{"formula": "CuCo4Ti5", "sg": "P4/mmm, No. 123", "case": "(1 0 1) face, 11.5 Å film", "xc": "DFT-r2SCAN", "remark": "doubtful", "E_surf [J/m2]": 2.57}